## WS3 (space group Pm-3m), -2.4% biaxial strain in the (111) plane
GFN1-xTB (tight binding) results
energy relative to the unstrained cell: 11.04 meV/atom
mean in-plane stress, positive in tension: -2.898 GPa

## MgCd₄Zn₃O₈ (space group Pm)
DFT-LDA results
electron effective mass: 0.09 m_e

## Cd₂PI (space group P3m1), ε_[112̄0] = +2%, uniaxial
GGA-PBEsol results
lattice constant a: 4.336 Å
lattice constant c: 7.542 Å
density: 5.099 g/cm³
mean distance to the nearest neighbour: 2.595 Å
shortest distance from I to its first shell of neighbours: 2.968 Å
longest distance from I to its first shell of neighbours: 2.982 Å

## MoVS₃Se (space group P3m1), (0001) biaxial strain, ε = -3.6%
DFT-LDA results
computed band gap: 0.0 eV

## KMgAs (space group P4/nmm)
GGA-PBE results
electron effective mass: 0.14 m_e

## Li₂PbNP (space group P4/mmm)
GGA-PBE results
lowest optical phonon at the zone centre (negative if imaginary): -58.03 cm⁻¹

## inverse perovskite La₃InN, under 1 GPa pressure
PET-MAD-S 1.6 (machine-learned potential) results
lowest optical phonon at the zone centre (negative if imaginary): 50.31 cm⁻¹

## MgZrOs₂C₄ (space group P4mm), (110) biaxial strain, ε = +2%
GGA-PBE results
density of states within about 0.2 eV of the Fermi level: 0.506 states/eV per atom
energy relative to the unstrained cell: 8.110 meV/atom
mean in-plane stress, positive in tension: 5.063 GPa

## ordered Sn₀.₅Ge₀.₅O₂ (space group P2₁/c), (001) biaxial strain, ε = +1%
rigid-ion Morse (force field) results
energy relative to the unstrained cell: 2.981 meV/atom
mean in-plane stress, positive in tension: 4.430 GPa

## Ni₄Hg₃Si₃ (space group Pm)
GGA-PBEsol results
formation energy: -0.2 eV/atom

## Ga₃AlN₂P₂ (space group Cm)
SCAN results
density of states within about 0.2 eV of the Fermi level: 0.065 states/eV per atom

## In₄PAsSb₂ (space group P3m1)
GGA-PBE results
remark: without LO-TO splitting
highest zone-center phonon: 286 cm-1